HSE06 hybrid DFT run on near-interface oxygen vacancy in a-SiO2/a-InGaZnO4, 3.3 Å deep in the a-InGaZnO4 layer measured from interface 1, bonded to 1 Ga, 1 In and 2 Zn (remark: one site in one model) finished: total spin moment in charge state +1 = 1 μ_B, shortest interatomic distance across the vacant site, Ga-Zn, for charge state q = +1 = 3.02 angstrom, largest Hirshfeld-projected spin on any one atom, an In atom, charge state +1 = 0.29 μ_B
HSE06 hybrid DFT run on Cl on S's site beside Cl on S's site in the same plane in free-standing monolayer 2H-WS2 (remark: such sites, shapes and spins missed their lab check) finished: total spin magnetization for charge state +2 = 0.0 μ_B, total spin magnetization for charge state +1 = 1 μ_B, total spin magnetization for charge state -1 = 1 μ_B
HSE06 hybrid DFT run on near-interface oxygen vacancy in a-ZrO2/a-SiO2, at a depth of 2.7 Å in amorphous ZrO2 from interface 1, 3-fold coordinated by Zr (remark: one site in one model) finished: total spin moment in charge state 0 = 0.00 μ_B, shortest Zr-Zr distance across the vacancy in charge state 0 = 3.46 angstrom
HSE06 hybrid DFT run on extra hydrogen atom in an interstitial position near the boundary between HfO2/SiO2 and the (001) face of Si0.75Ge0.25 strained to match silicon, defect 0.5 Å deep in Si0.75Ge0.25 from interface 4, bottom (001) face adjoining SiO2, attached to 1 Si when its charge is +1 and 1 Si when it is -1 (remark: one site in one model) finished: total spin moment in charge state +1 = 0.00 μ_B, nearest-neighbor distance of the H atom, to Si, charge state +1 = 1.49 angstrom, atomic charge of H in the intrinsic atomic orbital basis, charge state +1 = -0.11 e
HSE06 hybrid DFT run on W-site Rh in free-standing 2H-WSe2 single layer (remark: such sites, shapes and spins missed their lab check) finished: total spin magnetization for charge state +2 = 1 μ_B, separation between the Rh atom and its closest neighbour, Se, for q = +2 = 2.45 angstrom, Rh Bader charge, charge state +2 = 0.08 e, total spin magnetization for charge state +1 = 0.0 μ_B, separation between the Rh atom and its closest neighbour, Se, for q = +1 = 2.43 angstrom, Rh Bader charge, charge state +1 = 0.07 e
HSE06 hybrid DFT run on V_O–S complex near the a-Al2O3/a-InGaZnO4 interface, within non-crystalline Al2O3, 0.4 Å from interface no. 2 (remark: one site in one model) finished: total spin moment in charge state +2 = 0.00 μ_B, nearest-neighbor distance of the S atom, to O, charge state +2 = 1.714 angstrom, atomic charge of S in the intrinsic atomic orbital basis, charge state +2 = 0.15 e
HSE06 hybrid DFT run on Si dangling bond (backed by three Si) with added Cl near the interface of nitrided SiO2 on Si(001), depth in Si = 1.4 Å, relative to interface 1 (remark: one site in one model) finished: total spin moment in charge state 0 = 0.00 μ_B, nearest-neighbor distance of the Cl atom, to Si, charge state 0 = 2.064 angstrom, atomic charge of Cl in the intrinsic atomic orbital basis, charge state 0 = -0.27 e
HSE06 hybrid DFT run on In-site W with added H close to the a-HfO2/a-In3GaZn2O8 interface, within non-crystalline In3GaZn2O8, 3.0 Å from interface no. 1 (remark: one site in one model; the passivant doesn't stay bonded at the defect) finished: total spin moment in charge state +3 = 1 μ_B, largest Hirshfeld-projected spin on any one atom, an W atom, charge state +3 = 0.74 μ_B
HSE06 hybrid DFT run on near-interface O vacancy at Al2O3 on cation-terminated In0.5Ga0.5As(001), 3.3 Å into the amorphous Al2O3 from interface 2, the lower cation-terminated (001) face of In0.5Ga0.5As against Al2O3, at a site bonded to 3 Al (remark: one site in one model) finished: total spin moment in charge state +1 = 1 μ_B, shortest Al-Al distance across the vacancy in charge state +1 = 2.82 angstrom, largest Hirshfeld-projected spin on any one atom, an Al atom, charge state +1 = 0.28 μ_B
HSE06 hybrid DFT run on C dangling bond (backed by three C, a C on a Si site of the top layer) with added F near the interface of SiO2 on the polar faces of 4H-SiC (model 4), interface 1 (SiO2 on the silicon face, (0001), of 4H-SiC), 1.1 Å into the 4H-SiC (remark: one site in one model) finished: total spin moment in charge state 0 = 0.00 μ_B, nearest-neighbor distance of the F atom, to C, charge state 0 = 1.385 angstrom, atomic charge of F in the intrinsic atomic orbital basis, charge state 0 = -0.31 e
HSE06+D3(BJ) run on Se vacancy with added F near the interface of amorphous HfO2 on monolayer WSe2, 1.6 Å inside the WSe2 monolayer, measured from interface 1 (remark: one site in one model; its depth differs with its charge) finished: total spin moment in charge state -1 = 0.00 μ_B, nearest-neighbor distance of the F atom, to Hf, charge state -1 = 1.938 angstrom, atomic charge of F in the intrinsic atomic orbital basis, charge state -1 = -0.54 e
HSE06 hybrid DFT run on hydrogen interstitial near the interface between monoclinic HfO2(001) and amorphous SiO2, amorphous SiO2 layer, 3.4 Å away from interface 2, bonded to 1 oxygen when the charge is +1 and to 1 silicon when it is -1 (remark: one site in one model; its depth differs with its charge) finished: total spin moment in charge state +1 = 0.00 μ_B, nearest-neighbor distance of the H atom, to O, charge state +1 = 0.977 angstrom, atomic charge of H in the intrinsic atomic orbital basis, charge state +1 = 0.40 e
HSE06 hybrid DFT run on V_O with 2 added H near the a-Al2O3/a-InGa3Zn2O8 interface, within non-crystalline InGa3Zn2O8, 0.3 Å from interface no. 1 (remark: one site in one model) finished: total spin moment in charge state +2 = 0.00 μ_B
HSE06 hybrid DFT run on near-interface oxygen vacancy in a-Hf0.5Zr0.5O2/a-SiO2, site with 2 Hf and 1 Zr neighbors in amorphous Hf0.5Zr0.5O2, 2.7 Å away from interface 1 (remark: one site in one model) finished: total spin moment in charge state +2 = 0.00 μ_B, shortest interatomic distance across the vacant site, Zr-Hf, for charge state q = +2 = 3.42 angstrom
HSE06 hybrid DFT run on a Ga vacancy near the interface of Al2O3 on GaN(0001), 0.8 Å into the GaN from interface 1, the Ga face, (0001), of GaN against Al2O3, at a site bonded to 3 N + 1 O (remark: one site in one model; the defect moves or rebonds away from this site) finished: total spin moment in charge state +3 = 0.00 μ_B, shortest N-N distance across the vacancy in charge state +3 = 1.11 angstrom
r2SCAN meta-GGA run on added copper atom in amorphous SiOₓ at x = 1.5, q = 0, mean over supercells (remark: the glass is a bond-switching model) finished: net spin moment at the migration saddle point = 1 μ_B, Cu nearest-neighbor distance at the top of the migration barrier = 2.04 angstrom, transition-state strain energy of the glass matrix for migration = 0.76 eV